First-principles data

At the r2SCAN+rVV10 level, BiNZr2 (P63/mmc, No. 194) shows a net moment of 0.00 μB/atom.

At the r²SCAN level, CaNi3Zn2 (P-62m, No. 189) shows a net moment of 0.00 μB/atom.

According to r²SCAN, RbPbF3 (R3m) has a net moment of 0.00 μB/atom.

According to r2SCAN+rVV10, AlCa2ISi (R3m, No. 160) has a net moment of 0.00 μB/atom.

According to r²SCAN, brannerite-type zinc metavanadate has a net moment of 0.00 μB/atom.

At the r2SCANh level, Ba2SrBiP (P-6m2) shows a net moment of 0.00 μB/atom.

According to r2SCAN+rVV10, potassium antimony hexafluoride (R-3, No. 148) has a net moment of 0.00 μB/atom.

According to vdW-DF-cx, Bi2TeTh (Cmcm, No. 63) has a net moment of 0.00 μB/atom.

At the r2SCAN+rVV10 level, Br2ClPbTl (Cmcm, No. 63) shows a net moment of 0.00 μB/atom.

At the r²SCAN level, Na2PtS2 (Cmc21, No. 36) shows a net moment of 0.00 μB/atom.

According to r2SCAN+rVV10, K2PtS2 (Immm, No. 71) has a net moment of 0.00 μB/atom.

At the r²SCAN level, BiNbO4 (Pnna) shows a net moment of 0.00 μB/atom.

According to r²SCAN, CaNZn (P4/nmm, No. 129) (remark: the magnetic order is undecided) has a net moment of 0.05 μB/atom.

At the r2SCAN+rVV10 level, Na3TlSe (I4/mmm) shows a net moment of 0.00 μB/atom.

According to r²SCAN, Au3Zn (I4/mmm) has a net moment of 0.00 μB/atom.

According to r2SCAN+rVV10, BaCSi (P4/nmm, No. 129) has a net moment of 0.00 μB/atom.

At the r2SCAN+rVV10 level, AuITe2 (Pmma, No. 51) shows a net moment of 0.00 μB/atom.

According to r²SCAN, SrCa3N4 (Cm) has a net moment of 0.00 μB/atom.

At the GGA-PBE level, Be5Nb (P6/mmm, No. 191) shows a net moment of 0.00 μB/atom.

At the r²SCAN level, MgPd2Sn (Cmcm) shows a net moment of 0.00 μB/atom.

At the r²SCAN level, CrH5NiTi3 (Imm2, No. 44) shows a net moment of 0.00 μB/atom.

At the r2SCAN+rVV10 level, ThOsBe (Imma) shows a net moment of 0.00 μB/atom.

At the r²SCAN level, SrScO(BO3) (Pnma) shows a net moment of 0.00 μB/atom.

According to r2SCAN+rVV10, Br2Hg2PbS2 (I212121, No. 24) has a net moment of 0.00 μB/atom.

At the r2SCAN+rVV10 level, formonitrile (Imm2, No. 44) shows a net moment of 0.00 μB/atom.

At the optB88-vdW level, AsBrSn (P-3m1, No. 164) shows a net moment of 0.00 μB/atom.

At the r²SCAN level, K2O4SrZn2 (C2/m, No. 12) shows a net moment of 0.00 μB/atom.

According to r2SCAN+rVV10, caesium dithionate (P63mc, No. 186) has a net moment of 0.00 μB/atom.

According to r²SCAN, NbIrSi (Pnma) has a net moment of 0.00 μB/atom.

At the r2SCAN+rVV10 level, antimony(III) oxide fluoride (P212121, No. 19) shows a net moment of 0.00 μB/atom.

According to r²SCAN, maldonite (Au2Bi) has a net moment of 0.00 μB/atom.

According to r²SCAN, S4ScTa (C2, No. 5) has a net moment of 0.00 μB/atom.